Simulation summary

Crystal & Space group & Case & Theory & Remark & Result \\
\hline
hydroxylated β-Ga2O3(010), with 5.8 terminal OH and 5.8 bridging OH per nm² & - & Si atom (in C3H9Si; bonded to 3 C, and to O of the surface) of reacted SiMe3Cl (split into C3H9Si (on O) and Cl (on Ga)), coverage 0.73 per nm² & r²SCAN on r²SCAN+rVV10 geometries & other products may be lower & ground-state Bader charge of Si 2.88 e; Bader charge of Si with the core hole (hole charge included) 2.15 e; increase in the adsorbate's Bader electron population with the core hole (an overestimate of the charge transfer) 0.21 \\
clean Si-Co-Si trilayer-terminated CoSi2(111) & - & surface Si atom (bonded to 3 Co and 3 Si, and to I of the adsorbate; 0.1 Å below the adsorbate-free surface's top heavy atom; one of 2 alike) beside reacted SiI4 (split into I2Si (on Co and Si) and 2 × I (on Co and Si)), coverage 0.91 × 10¹⁴ cm⁻² & r²SCAN on r²SCAN+rVV10 geometries & other products may be lower & ground-state Bader charge of Si 0.65 e; Bader charge of Si with the core hole (hole charge included) -0.30 e \\
pristine AlN(10-10) & - & Si atom (in H4Si2; bonded to 2 H and Si, and to N of the surface; one of 2 alike) of reacted Si2H6 (split into H4Si2 (on N) and 2 × H (on Al)), coverage 1.08 × 10¹⁴ cm⁻² & r²SCAN on r²SCAN+rVV10 geometries & other products may be lower & ground-state Bader charge of Si 2.07 e; Bader charge of Si with the core hole (hole charge included) 1.16 e; increase in the adsorbate's Bader electron population with the core hole (an overestimate of the charge transfer) 0.51 \\
bare Si(111), with adatoms and rest atoms (2×2) & - & surface Si atom (bonded to 2 Si, and to C of the adsorbate; 0.3 Å above the adsorbate-free surface's top heavy atom) beside intact adsorbed pyridine, coverage 0.65 per nm² & r²SCAN on r²SCAN+rVV10 geometries & the real surface's full reconstruction is left out & ground-state Bader charge of Si 0.63 e; Bader charge of Si with the core hole (hole charge included) -0.42 e \\
bare (10-10) β-Si3N4 & - & surface Si atom (bonded to 3 N, and to S of the adsorbate; 0.2 Å above the adsorbate-free surface's top heavy atom) beside intact adsorbed H2S, coverage 0.76 × 10¹⁴ cm⁻² & r²SCAN on r²SCAN+rVV10 geometries & - & ground-state Bader charge of Si 3.00 e; Bader charge of Si with the core hole (hole charge included) 2.81 e \\
4H-SiC & P63mc & Cl on C's site next to P on C's site, 4H polytype, charge 0, on the C site with 4 Si at 1.88 to 1.90 Å and the C site with 4 Si at 1.89 Å, atom: Si with 2 C at 1.81 Å, 1 P at 2.10 Å and 2 Si at 2.42 to 2.43 Å, 2.1 Å from the defect & DFT (r2SCAN) & - & ground-state Bader charge of Si 1.83 e; Si Bader charge variation ΔQ with respect to the perfect lattice -0.90 e \\
clean NiSi(010) surface (indexed in Pnma with b as the shortest axis) & - & surface Si atom (bonded to 4 Ni and Si, and to N of the adsorbate; level with the adsorbate-free surface's top heavy atom; one of 3 alike) beside intact adsorbed W(NtBu)2(NMe2)2, coverage 0.44 × 10¹⁴ cm⁻² & r²SCAN on r²SCAN+rVV10 geometries & the thin slab distorts; the surface is metastable, as it has a lower form; partly dissociated, with a bond stretched by over 18% & ground-state Bader charge of Si 0.86 e; Bader charge of Si with the core hole (hole charge included) 0.11 e; full span of initial-state Si 2p3/2 XPS shifts within the set of like atoms (highest − lowest) 0.10 eV \\
Nb4N3 & I4/mmm & Si on Nb's site, the lowest of the inequivalent sites & DFT (r2SCAN) & - & Bader charge on Si 2.71 e; Si magnetic moment 0 Bohr magnetons; relaxation volume ΔV_rel -4.3 Å³; shortest Si-N interatomic distance 1.92 Å \\